Simulation summary

trigonal NiCuSb2 [P-3m1, #164] by r2SCAN -> net magnetic moment μ 0.00 μB per atom
tetragonal LaIrIn5 [P4/mmm, #123] by r2SCAN -> net magnetic moment μ 0.00 μB per atom
triclinic Ba4Au7SbF32 [P1, #1] by r2SCAN -> net magnetic moment μ 0.00 μB per atom
monoclinic GaSn3Bi [P21/m, #11] by r²SCAN+rVV10 -> net magnetic moment μ 0.00 μB per atom
rhombohedral Tb2Fe3Al [R-3m, #166] by r2SCAN (remark: 4f moments left out) -> net magnetic moment μ 0.00 μB per atom
Mn17Fe13O40 [P-1] by r²SCAN+U -> net magnetic moment μ 0.19 μB per atom
monoclinic Sr23GeNb4O32 [Cm, #8] by r2SCAN -> net magnetic moment μ 0.00 μB per atom
tetragonal La4Cu3Sb8 [I-42m, #121] by r2SCAN -> net magnetic moment μ 0.00 μB per atom
orthorhombic NiPd2Te2 [Ibam, #72] by r2SCAN -> net magnetic moment μ 0.00 μB per atom
cubic Pr7ScNi8Bi8 [F-43m, #216] by HSE06 (remark: 4f moments left out) -> net magnetic moment μ 0.00 μB per atom
orthorhombic Sr23PbHf4O32 [Cmmm, #65] by r²SCAN0 -> net magnetic moment μ 0.00 μB per atom
NiPdSn2 [P21/m] by r2SCAN -> net magnetic moment μ 0.00 μB per atom
Pd2Cu3 [R-3m] by r2SCAN -> net magnetic moment μ 0.00 μB per atom
monoclinic BaAs3 [C2/m, #12] by HSE06 -> net magnetic moment μ 0.00 μB per atom
orthorhombic CsBiNb2O7 [Pmc21, #26] by r2SCAN -> net magnetic moment μ 0.00 μB per atom
triclinic Ca16Sn15AsO48 [P-1, #2] by r2SCAN -> net magnetic moment μ 0.00 μB per atom
monoclinic HfGe2F8 [C2/m, #12] by r²SCAN+D4 -> net magnetic moment μ 0.00 μB per atom
rhombohedral Rb2Sn(SeO4)2 [R-3m, #166] by r2SCAN -> net magnetic moment μ 0.00 μB per atom
orthorhombic Co3Ga2Ge [Cmmm, #65] by r2SCAN -> net magnetic moment μ 0.32 μB per atom
orthorhombic CaMn2O4 [Pbcm, #57] by r2SCAN -> net magnetic moment μ 0.00 μB per atom
AlF3 [Pm-3m] by r2SCAN -> net magnetic moment μ 0.00 μB per atom
monoclinic Sr7MnRh8Te8O48 [C2, #5] by r2SCAN (remark: the magnetic order is undecided) -> net magnetic moment μ 0.04 μB per atom
tetragonal La3Ac [I4/mmm, #139] by r2SCAN -> net magnetic moment μ 0.00 μB per atom
triclinic NiV2O6 by r²SCAN+rVV10 -> net magnetic moment μ 0.00 μB per atom